Simulation summary

Crystal & Symmetry & System & Theory & Remark & Result \\
\hline
La$_{7}$Ni$_{16}$ & Fmm2 & Pd-on-Ni substitution (Pd$_{Ni}$) (6-fold site), on 1 of 32 sublattice sites & r2SCAN & - & substitution energy -0.74 eV \\
NbPt$_{2}$ & - & (110) slab, film thickness ~10 Å & HSE06 & doubtful & work function 4.89 eV \\
Ge$_{4}$C & P$\bar{1}$ & Bi-on-Ge substitution (Bi$_{Ge}$) (site 1 of 4), on 1 of 24 sublattice sites & r2SCAN & - & lattice constant a 3.780 Å; lattice constant b 5.295 Å; lattice constant c 9.820 Å; mean distance from the doped site to its 2 nearest neighbours 2.509 Å; change in volume per atom 3.149 % \\
Ta$_{3}$Si$_{2}$ & P4/mbm & neutral antisite Ta on the Si sublattice (Ta$_{Si}$), supercell of 30 atoms & PBEsol & - & density of states within about 0.4 eV of the Fermi level 0.517 states/eV per atom \\